Calculated properties

formula & case & method & remark & result \\
\hline
4H-SiC(0001), with one H on each top Si atom, after adsorbing 4.1 HF per nm² & reaction HF(g) → HF(surface, split or whole), 0.98 nm² cell & r2SCAN+rVV10 & this method missed its lab check on metals; a rebuilt layer, which a real surface needn't reach; on the hexagonally stacked one of this polytype's two terraces & mean reaction energy between 3.1 nm⁻² and this coverage -1.27 eV \\
iridium (100) surface, bare before adsorption, with 10.2 × 10¹⁴ Br atoms/cm² adsorbed & reaction HBr(g) → Br(surface) + 1/2 H2(g), 1.18 nm² supercell & RPBE//r2SCAN+rVV10 & r2SCAN+rVV10 missed its lab check & mean energy change of the reaction on going from zero to this coverage -0.34 eV \\
TiN (100) surface, bare before adsorption, with 2.8 × 10¹⁴ S atoms/cm² adsorbed & reaction H2S(g) → S(surface) + H2(g), 0.71 nm² supercell & RPBE//r2SCAN+rVV10 & not checked against measurements; a rebuilt layer, which a real surface needn't reach & mean energy change of the reaction on going from zero to this coverage -0.34 eV \\
bare tetragonal SrTiO3(001), TiO2-ended, after 7.4 O per nm² were each replaced by 2 F & reaction O(surface) + F2(g) → 2 F(surface) + 1/2 O2(g), 1.21 nm² supercell & HSE06//r2SCAN+rVV10 & not checked against measurements; a rebuilt layer, which a real surface needn't reach; the slab may be too thin & mean energy change of the reaction on going from zero to this coverage -5.31 eV \\